DFT results

crystal & space group & case & theory & change in net spin moment caused by a single vacancy [μB] \\
\hline
Fe$_{2}$MgCu$_{3}$O$_{8}$ & R-3m & neutral O vacancy & r2SCAN+U & 0.00 \\